First-principles data

Compound  System  Method  Remark  Local s spin magnetization inside the PAW sphere [electrons]  p-orbital spin population in the atom's PAW sphere [electrons]  Local d spin magnetization in the PAW sphere [electrons]
amorphous InGaZnO4 (a-InGaZnO4)  In atom (neighbours O at 2.05, 2.05, 2.06, 2.18 and 2.34 Å; nearest metal Ga at 3.10 Å; 2.48 Å from the defect) at an O vacancy holding one H (charge 0; as H on metal; the missing O was bonded to 2 In and 1 Ga; nearest metals Ga at 2.1 Å, Ga at 2.3 Å, In at 2.5 Å, In at 2.7 Å and In at 3.4 Å)  HSE06 on r2SCAN geometries  a learned potential made the glass; it may ionize in a larger cell; this form is never the stable one in HSE06  0.004  0.002  0.001